Calculated properties

Al1 N1, W$_\text{Al}$, charge 0, spin 3/2, about Cs symmetry, nucleus: W with 4 N at 2.00 to 2.18 Å, part of the defect and with the most spin; DD-PBE0 on HSE06 geometries (remark: transition-metal guests' couplings missed their lab check; the ground state is unsure; much of the isotropic part may be the PAW potential's error; the PAW potential made test molecules' isotropic parts too large; the orbital term is left out, and may be large; the isotropic part lacks core polarization); isotropic ¹⁸³W hyperfine coupling a -41.4 MHz
model 3 of an O vacancy near the interface of SiO$_{2}$ on polar 4H-SiC faces, 3.8 Å into the amorphous SiO$_{2}$ from interface 1, the Si face (0001) of 4H-SiC against SiO$_{2}$, site bonded to 2 Si; HISS (remark: one site in one model; a metastable level in HSE06; includes a wider rearrangement of the stack; the carrier is trapped on other atoms nearby; its rebonding leaves an atom further out short of a bond; not converged with the cell's size; the same calculation in HSE06 missed its lab check); transition level above valence band of 4H-SiC (+2/+1) 1.98 eV
InSb (space group F-43m) doped with 9.0×10²⁰ cm⁻³ Sn occupying 6.25% of the In sublattice, non-SOC calculation, ordered array of charge-neutral dopants, undoped r2SCAN+rVV10 cell parameters; LAK on r2SCAN geometries (remark: the same calculation in HSE06 missed its lab check); calculated change in the band gap (undoped host with as many electrons in jellium) -0.010 eV
rearranged F-bearing amorphous Al$_{2}$O$_{3}$ surface in which 5.4 O atoms per nm² have each been replaced by 2 F, simulation cell with a 1.11 nm² cross-section parallel to the surface; r2SCAN+rVV10 (remark: a rebuilt layer, which a real surface needn't reach; one patch of a glass that a learned potential made); number of broken back bonds in the cell 10
amorphous Ga-Zn oxide (Ga:Zn = 2:1), O atom (bonded to 2 Ga at 1.79 to 1.82 Å), defect-free, quenched sample 7; r²SCAN (remark: such values missed their lab check; a learned potential made the glass); quadrupole coupling C_Q of ¹⁷O 4.80 MHz; field-gradient asymmetry η 0.58
C1 W2 in #162, Mg$_\text{W}$, element-rich limits at μ$_{i}$ = μ$_{i}$(pure element) or where a vacancy formation energy reaches zero, other compounds neglected; RPBE on r2SCAN geometries (remark: not checked against measurements); solution energy (W-rich, Mg from bulk Mg) 0.17 eV; solution energy (C-rich, Mg from bulk Mg) 0.12 eV
Mo in Im-3m, Ru-N pair (Ru on Mo's site and interstitial N), 108-site supercell; r²SCAN (remark: not checked against measurements; the interaction reaches far, so further shells and periodic images may matter); binding energy (of the most stable configuration found, positive if they attract) 0.241 eV
gaseous Ir(thd), name: (2,2,6,6-tetramethyl-3,5-heptanedionato)iridium; G0W0@ωB97X-D3(BJ)//ωB97X-D3(BJ) (remark: not checked against measurements); binding energy of occupied level 13 (counted from the highest, with levels of like energy grouped) 14.2 eV; binding energy of occupied level 14 (counted from the highest, with levels of like energy grouped) 14.6 eV; binding energy of occupied level 15 (counted from the highest, with levels of like energy grouped) 15.1 eV; binding energy of occupied level 16 (counted from the highest, with levels of like energy grouped) 15.2 eV; binding energy of occupied level 17 (counted from the highest, with levels of like energy grouped) 15.9 eV; binding energy of occupied level 18 (counted from the highest, with levels of like energy grouped) 16.7 eV